reactant-side complex (gas-phase protolysis, GaF3 + N2H4 → Ga(NH2NH)F2 + HF), multiplicity = 1; ωB97X-D3(BJ); ΔS with respect to the free reactants at 298 K and 1 bar -144.5 J/(mol K); Σq_Hirshfeld (atoms of reactant 1) -0.34 e
monolayer of SnSe isostructural with SnS, under +2% uniaxial strain along the zigzag direction, armchair lattice constant fixed, relaxed from a polar initial structure; r2SCAN+rVV10 (remark: not checked against measurements); distance from 5-fold coordinated tin to the nearest selenium atom 2.69 Å; longest Sn–Se bond distance at the 5-coordinate Sn site 3.38 Å
β-silicon nitride (P63/m, no. 176), Na_Si defect; DFT-r2SCAN (remark: the spin is unsure; this charge state isn't settled); local magnetic moment on the Na atom in charge state 0, within its PAW sphere 0.00 Bohr magnetons; local magnetic moment on the Na atom in charge state -1, within its PAW sphere 0.00 Bohr magnetons; local magnetic moment on the Na atom in charge state -2, within its PAW sphere 0.00 Bohr magnetons
4H-silicon carbide, Hf_C defect, site 2b, first shell 4 × Si at 1.88 Å on average, in the dopant's best-case growth limit, with Hf at -1.65 eV and C at -0.52 eV versus their elemental reference phases; r2SCAN with HSE06 band edges (remark: not converged with the cell's size; not checked against measurements); formation energy at the VBM for charge state +2 6.65 eV; formation energy at the VBM for charge state +1 8.65 eV; formation energy at the VBM for charge state 0 11.02 eV; formation energy at the VBM for charge state -1 14.03 eV; formation energy at the VBM for charge state -2 17.40 eV; defect formation enthalpy with the Fermi energy at midgap 9.79 eV
tantalum metal (Im-3m, no. 229), bound vacancy–oxygen pair, O adjacent to 5 Ta, relative to the vacancy-free host and O2 gas; r2SCAN+rVV10 on rescaled r2SCAN geometries (remark: not checked against measurements); dissolution energy neglecting zero-point vibrations -2.00 eV; solution energy including r2SCAN zero-point energy -1.97 eV
H2O2* dissociation to OOH* + H* at the (111) surface of iridium; r2SCAN+rVV10//rev-vdW-DF2 (remark: the same calculation in rev-vdW-DF2 missed its lab check; further bonds break past the saddle); E_TS − E_IS, with the adsorbed reactant as initial state 0.63 eV; transition-state energy referenced to the vapor-phase reactant -0.22 eV
gas-phase ion-pair formation e⁻ + Ga(acac) → Ga⁺ + acac⁻ + e⁻, acac: acetylacetonato; B2GP-PLYP-D3(BJ)//ωB97X-D3(BJ) (remark: not checked against measurements); thermodynamic threshold energy at 0 K 7.62 eV
geminal-silanol-terminated α-quartz SiO2(0001) (9.7 OH nm⁻²), etch step (*O)2SiF(OH) + HF(g) → (*O)2SiF2 + H2O(g) (HF replacing OH), computational cell spanning 1.44 nm² in the surface plane; r2SCAN+rVV10 (remark: this method missed its lab check on barriers); activation energy E_a with respect to the adsorbed reactant state 1.02 eV; relative TS energy (separated reactants = 0) 0.46 eV; reverse activation energy relative to the adsorbed products 0.68 eV